First-principles data

Y₃Pd₂Ga (P4/mmm); PET-OMat-S (machine-learned potential); bulk modulus B_0: 78 GPa
Ir₄Cu (I4/m); PET-OMat-S (machine-learned potential); bulk modulus B_0: 284 GPa
SrRh₂Sn₂ (I4/mmm); GGA-PBEsol; bulk modulus B_0: 87 GPa
Ta₂NbCN₂ (Cm); GGA-PBEsol; bulk modulus B_0: 335 GPa